Calculated properties

* ThPd₄Pt₈ (space group I4/mmm, tetragonal): r2SCAN shear modulus 35 GPa, Young modulus 101 GPa
* SrMoO₃ (space group C2/m, monoclinic): r2SCAN+U maximum local moment m_max 1.02 Bohr magnetons, magnetisation μ_0M 0.00 T, E(lowest non-FM order) − E(FM) -104 meV per magnetic atom
* ordered W₀.₇₅Mo₀.₂₅S₂ (space group P-6m2, hexagonal): r2SCAN+rVV10 formation enthalpy -0.94 eV atom⁻¹
* Ca3BeV12O32 (space group Cm): HSE06 mass density 3.19 g/cm^3, ΔE vs. competing phases 36 meV/atom
* Al3SbTe2 (space group P3m1): r2SCAN+rVV10 formation enthalpy -0.34 eV atom⁻¹
* Li₂HgAl₂S₅ (space group Cm, monoclinic): r2SCAN shear modulus 21 GPa, Young modulus 56 GPa
* AlPO₄ (space group P-1, triclinic): r2SCAN formation enthalpy -2.85 eV atom⁻¹; vs experiment: AlPO4 (phase not stated): formation enthalpy = -1733 kJ/mol (298 K)
* Ti₉GeAs₈ (space group P-6m2, hexagonal), (21-30)-oriented surface: r2SCAN+rVV10 E_surf 1.73 J m-2
* Ag₂SnF₆ (space group P-31m, trigonal): r2SCAN+rVV10 (remark: or more) minimum energy separation to the next conduction band for states near the CBM 5.00 eV, CB to CB+1 separation ΔE at the CBM k-point 5.00 eV
* Zn(NO₃)₂ (space group I-42d, tetragonal): r2SCAN+U+rVV10 mass density 2.52 g/cm^3
* Mg₃In₂Sn₃As₈ (space group P-42m, tetragonal), (221)-oriented surface: r2SCAN+rVV10 (remark: may be polar) E_surf 0.74 J m-2
* Cu₂MgSiSe₄ (space group I-42m, tetragonal): PBEsol incompressibility 68 GPa
* Mg₅Ga₆SnSe₉S₆ (space group P31m, trigonal): HSE06+D3 V/N 21.7 Å³ per atom
* WIr (space group Pmma): r2SCAN shear modulus 197 GPa, Young modulus 499 GPa
* CaSn₂Te₃ (space group Cmmm, orthorhombic), neutral missing Ca atom, Ca-rich: r2SCAN formation energy 4.02 eV
* BeB₂O₄ (space group I-42d, tetragonal): HSE06 computed energy gap 9.62 eV
* GeF2 (space group P212121), (101) surface: r2SCAN+rVV10 E_vac − E_VBM 6.87 eV
* Ti₂C (space group P-3m1, trigonal), compare: mixture: RPBE E_g (RPBE) 0.00 eV
* LiGaSe₂ (space group Pna2₁, orthorhombic), (120)-oriented surface: r2SCAN+rVV10 E_surf 0.53 J m-2
* Be₂NF (space group P-4m2, tetragonal): r2SCAN+rVV10 V/N 7.8 Å³ per atom
* Ni8OSe15 (space group P1): r2SCAN shear modulus 40 GPa, Young modulus 101 GPa
* LiZnAsS4 (space group I-4), Ge on As's site: the study of a defect (r2SCAN+rVV10, against HSE06's band edges, with one trapped carrier's self-interaction removed) formation energy of the defect with the Fermi level at mid-gap, under growth conditions that favour it 0.50 eV
* BaThAs2 (space group P63/mmc): an optimally tuned hybrid (PBE-based) tuned short-range exact-exchange mixing parameter 24.8 %, spread of the WF selected for tuning 4.35 Å²
* BaMgSn (space group P4/nmm, tetragonal): PBEsol computed energy gap 0.00 eV